Calculated properties

crystal & symmetry & system & theory & remark & result \\
\hline
diamond-cubic germanium & Fd$\bar{3}$m & P on a lattice site paired with B on a lattice site, in its lowest form at each charge & r2SCAN & - & lowest eigenvalue of the elastic dipole tensor in charge state 0 (positive for lattice expansion) -12.7 eV; intermediate eigenvalue of the elastic dipole tensor in charge state 0 (positive for lattice expansion) -12.1 eV; P$_{1}$ in the 0 charge state (elastic dipole principal values ordered P$_{1}$ ≥ P$_{2}$ ≥ P$_{3}$, positive for dilatation of the crystal) -12.1 eV \\
IGZO (InGaZnO$_{4}$) & P2/m & zinc–oxygen divacancy, with its cations ordered, in its lowest form at each charge & r2SCAN & not checked against measurements & lowest eigenvalue of the elastic dipole tensor in charge state 0 (positive for lattice expansion) -3.9 eV; intermediate eigenvalue of the elastic dipole tensor in charge state 0 (positive for lattice expansion) 0.3 eV; P$_{1}$ in the 0 charge state (elastic dipole principal values ordered P$_{1}$ ≥ P$_{2}$ ≥ P$_{3}$, positive for dilatation of the crystal) 5.4 eV \\
rutile GeO2 & P42/mnm & interstitial Cl, in the lowest form on its migration path & HSE06 & a rival form or path lies close; not checked against measurements & lowest principal elastic dipole moment at charge +1 and E$_{F}$ = E$_{v}$ (positive sign: defect expands the lattice) 3.1 eV; median eigenvalue of P$_{ij}$ for q = +1 and E$_{F}$ = E$_{v}$ (positive = lattice expansion) 30.6 eV; maximum eigenvalue of the elastic dipole tensor P$_{ij}$ for q = +1 and E$_{F}$ = E$_{VBM}$ (positive = expansive) 67.0 eV \\
diamond cubic silicon & - & Mn interstitial, in its lowest form at each charge & r2SCAN & - & lowest eigenvalue of the elastic dipole tensor in charge state 0 (positive for lattice expansion) 0.5 eV; intermediate eigenvalue of the elastic dipole tensor in charge state 0 (positive for lattice expansion) 0.5 eV; P$_{1}$ in the 0 charge state (elastic dipole principal values ordered P$_{1}$ ≥ P$_{2}$ ≥ P$_{3}$, positive for dilatation of the crystal) 2.6 eV \\
wurtzite gallium nitride & P6$_{3}$mc & N self-interstitial paired with the N self-interstitial, in its lowest form at each charge & DD-r²SCAN & not checked against measurements & lowest principal elastic dipole moment at charge +2 and E$_{F}$ = E$_{v}$ (positive sign: defect expands the lattice) 10.0 eV; median eigenvalue of P$_{ij}$ for q = +2 and E$_{F}$ = E$_{v}$ (positive = lattice expansion) 24.5 eV; maximum eigenvalue of the elastic dipole tensor P$_{ij}$ for q = +2 and E$_{F}$ = E$_{VBM}$ (positive = expansive) 45.6 eV \\
monoclinic ZrO2 & P21/c & Cl on O's site, in its lowest form at each charge & HSE06 & the supercell may bias an open shell's anisotropy; not checked against measurements & lowest eigenvalue of the elastic dipole tensor in charge state 0 (positive for lattice expansion) 2.4 eV; intermediate eigenvalue of the elastic dipole tensor in charge state 0 (positive for lattice expansion) 6.9 eV; P$_{1}$ in the 0 charge state (elastic dipole principal values ordered P$_{1}$ ≥ P$_{2}$ ≥ P$_{3}$, positive for dilatation of the crystal) 20.6 eV \\
ordered Hf$_{0.5}$Zr$_{0.5}$O$_{2}$ & Pc & Ta interstitial, an ordered alloy, in the lowest form on its migration path & r2SCAN & a rival form or path lies close; the supercell may bias an open shell's anisotropy; not checked against measurements & lowest principal elastic dipole moment at charge +2 and E$_{F}$ = E$_{v}$ (positive sign: defect expands the lattice) 19.3 eV; median eigenvalue of P$_{ij}$ for q = +2 and E$_{F}$ = E$_{v}$ (positive = lattice expansion) 25.4 eV; maximum eigenvalue of the elastic dipole tensor P$_{ij}$ for q = +2 and E$_{F}$ = E$_{VBM}$ (positive = expansive) 29.9 eV \\
monoclinic hafnium oxide & - & Cu interstitial paired with N substituting for O, in its lowest form at each charge & DD-r²SCAN & the supercell may bias an open shell's anisotropy; not checked against measurements & lowest principal elastic dipole moment at charge +1 and E$_{F}$ = E$_{v}$ (positive sign: defect expands the lattice) 1.6 eV; median eigenvalue of P$_{ij}$ for q = +1 and E$_{F}$ = E$_{v}$ (positive = lattice expansion) 9.5 eV; maximum eigenvalue of the elastic dipole tensor P$_{ij}$ for q = +1 and E$_{F}$ = E$_{VBM}$ (positive = expansive) 15.9 eV \\